[r²SCAN+rVV10] a-SiO2 with a surface OH coverage of 4.1 per nm², H2 adsorbed on a full inhibitor layer of 1,2,4-triazole (bound by triazole + OH* → C2H2N3* + H2O; 3.4 per nm²), slab cell with a surface area of 1.45 nm² (remark: this method missed its lab check on layers' densities and losses; one patch of a glass that a learned potential made; the slab has a lower form): adsorption energy of the intact molecule, negative when bound = -0.09 eV